Simulation summary

the potassium iridium sulfide KIrS2 (No. 160) (under uniaxial strain of -1.5% in the [0001] direction) was studied in PBEsol+SOC, where its strain energy equals 1.170 meV per atom and its axial stress under uniaxial loading (tensile positive) equals -1.275 GPa.